Computed values

When CrF6In3 [#128] is calculated with r2SCAN + SOC, the magnetic anisotropy constant is -0.0084 MJ/m³ and the magnetic anisotropy energy is -0.0091 meV per magnetic atom.
When Ti3MnB4 [Pmmm] is calculated with r2SCAN + SOC, the magnetic anisotropy constant is 0.064 MJ/m³ and the magnetic anisotropy energy is 0.031 meV per magnetic atom.
We ran r2SCAN + SOC on CoCr4Te8 [#164] and found that its magnetic anisotropy constant is 0.98 MJ/m³, its magnetic anisotropy energy is 0.40 meV per magnetic atom, its magnetic anisotropy field is 5.9 T, its magnetic hardness parameter is 2.68 and its bound on the energy product is 34 kJ/m³.
When MnFe2CoP2 [Pmc21] is calculated with r2SCAN + SOC, the magnetic anisotropy constant is 0.33 MJ/m³, the magnetic anisotropy energy is 0.070 meV per magnetic atom, the magnetic anisotropy field is 0.78 T, the magnetic hardness parameter is 0.61 and the bound on the energy product is 228 kJ/m³.